Simulation summary

gaseous GaMe2(OAc), name: (acetato)dimethylgallium; G0W0@ωB97X-D3(BJ)//ωB97X-D3(BJ) (remark: not checked against measurements); vertical ionization energy from occupied level 14 (counted from the HOMO, degenerate levels as one) 25.7 eV; vertical ionization energy from occupied level 15 (counted from the HOMO, degenerate levels as one) 30.4 eV; vertical ionization energy from occupied level 16 (counted from the HOMO, degenerate levels as one) 33.6 eV